DFT results

Calculations on a Pca2_1 ZrO2 (011) slab in vacuum (8 cation layers) (polar axis [001], O → N on the + face and O → F on the − face, 1 each per 38 Å²) with r²SCAN+rVV10 (remark: not checked against measurements) yield a mean bond length in cation layer 1 (counted from the polarization's positive face) of 2.124 Å, a mean bond length in cation layer 2 (counted from the polarization's positive face) of 2.156 Å, a mean bond length in cation layer 3 (counted from the polarization's positive face) of 2.150 Å, a mean bond length in cation layer 4 (counted from the polarization's positive face) of 2.142 Å, a mean bond length in cation layer 5 (counted from the polarization's positive face) of 2.145 Å and a mean bond length in cation layer 6 (counted from the polarization's positive face) of 2.144 Å. With r²SCAN+rVV10, we obtain for a Pca2_1 HfO2 (111) slab in vacuum (5 cation layers) (spontaneous polarization along c, positive termination gains 1 F⁻ and negative termination gains 1 H⁺, both per 45 Å²) (remark: not checked against measurements) a mean bond length in cation layer 1 (counted from the polarization's positive face) of 2.112 Å, a mean bond length in cation layer 2 (counted from the polarization's positive face) of 2.130 Å, a mean bond length in cation layer 3 (counted from the polarization's positive face) of 2.131 Å, a mean bond length in cation layer 4 (counted from the polarization's positive face) of 2.130 Å and a mean bond length in cation layer 5 (counted from the polarization's positive face) of 2.109 Å.